Simulation summary

## α-cristobalite SiO$_{2}$(101) with 4.9 single Si-OH groups per nm², reaction O-HfBr3* + H2O → O-HfBr2(OH)* + HBr (co-reactant's ligand exchange; following O-H* + HfBr4 → O-HfBr3* + HBr; the grafted Hf is bonded to one O and one OH of the surface), lateral cell area of 1.63 nm²
RPBE//r2SCAN+rVV10 results
remark: r2SCAN+rVV10 missed its lab check on barriers
activation barrier (from the adsorbed state): 0.84 eV
transition-state energy (relative to the separated reactants): 0.32 eV
reverse barrier (from the adsorbed products): -0.03 eV
overall barrier (largest rise from any state to a later one, desorption included): 0.87 eV

## amorphous Al2O3 with 7.2 OH per nm², reaction O-H* + Mo(NtBu)2(NMe2)2 → O-Mo(NtBu)(NHtBu)(NMe2)2* (Mo(NtBu)2(NMe2)2 = bis(tert-butylimido)bis(dimethylamido)molybdenum), 2.22 nm² cell
rev-vdW-DF2//r2SCAN+rVV10 results
remark: r2SCAN+rVV10 missed its lab check on barriers; a lower path may exist; a proton moves first, over the path's highest saddle; includes a surface proton's move; one patch of a glass that a learned potential made; the slab has a lower form
activation barrier (from the adsorbed state): 0.01 eV

## Si$_{0.5}$Ge$_{0.5}$(100)-(2×1), with one H on each dimer atom, etch step H2O2(g) → H2O (near the surface, with no covalent bond to it) + O (on its neighbour Ge and the site's own Si), with the surface's Ge-Si parted (the first reaction of H2O2 near the Si-Ge dimer bond of (*Ge)2(*GeH)SiH), site with one Si atom initially bonded to one H (1.49 Å) and three Ge (2.38, 2.39, 2.44 Å), 1.22 nm² surface cell
r2SCAN+rVV10 results
remark: this method missed its lab check on barriers; another bond may react more easily; one random arrangement of the alloy
activation barrier (from the adsorbed state): 0.66 eV
transition-state energy (relative to the separated reactants): 0.39 eV
reverse barrier: 4.64 eV
overall barrier (largest rise from any state to a later one): 0.66 eV

## Cl-covered Ge(111), reaction H2(g) + Cl* → H* + HCl(g) (exchange with a surface group; the two bonds swap partners) at a surface Ge atom, 1.25 nm² cell
HSE06-D3(BJ)//r2SCAN+rVV10 with a ωB97M-V cluster correction results
remark: not checked against measurements
activation barrier (from the adsorbed state): 2.31 eV
transition-state energy (relative to the separated reactants): 2.27 eV
reverse barrier (from the adsorbed products): 1.98 eV

## clean TiN(100) surface, reaction Ru(EtCp)(dmpd) → Ru(dmpd)* + EtCp* (Ru(EtCp)(dmpd) = (2,4-dimethylpentadienyl)(ethylcyclopentadienyl)ruthenium) at a full inhibitor layer of butanethiol (bound by BuSH → C4H9S* + ½ H2; 5.6 per nm²), less one molecule per cell,, slab cell with a surface area of 1.78 nm²
r2SCAN+rVV10 results
remark: not checked against measurements; from a constrained structure, not a true saddle; its electronic state is in doubt; the reference layer relaxed to a lower form
activation barrier (from the adsorbed state): 6.61 eV

## Cl-terminated Si(100)-(2×1) (one Cl per dimer atom), etch step (*Si)2(*SiCl)Si• + CH2F2(g) → (*Si)2(*SiCl)SiF + CH2F(g) (the dangling bond taking F from CH2F2), 1.18 nm² slab model
HSE06-D3(BJ)//r2SCAN+rVV10 results
remark: this method missed its lab check on barriers; its electronic state is in doubt; semilocal DFT tends to lower or remove radicals' barriers
activation barrier (from the adsorbed state): 0.95 eV
transition-state energy (relative to the separated reactants): 0.76 eV
reverse barrier (from the adsorbed products): 1.31 eV
overall barrier (largest rise from any state to a later one, desorption included): 0.95 eV

## β-Si$_{3}$N$_{4}$(0001) with 6.0 × 10¹⁴ NH$_{2}$/cm² and 6.0 × 10¹⁴ NH/cm², etch step (*N)2(*NH)Si(OH) + H2O(g) → (*N)2Si(OH)2···*NH2 (H2O adding across the Si-N back bond (to *NH), with a neighbouring group of the surface as the proton's relay), 1.50 nm² slab model
HSE06-D3(BJ)//r2SCAN+rVV10 results
remark: r2SCAN+rVV10 missed its lab check on barriers
activation barrier (from the adsorbed state): 2.13 eV
transition-state energy (relative to the separated reactants): 1.60 eV
reverse barrier: 0.52 eV

## bare (0001) face of ruthenium, reaction Si(nBu)(OH)3 → Si(nBu)(OH)2* + OH* (Si(nBu)(OH)3 = butyltrihydroxysilane), slab cell with a surface area of 1.01 nm²
optB88-vdW//r2SCAN+rVV10 results
remark: r2SCAN+rVV10 missed its lab check on barriers
activation barrier (from the adsorbed state): 0.35 eV
transition-state energy (relative to the separated reactants): -1.08 eV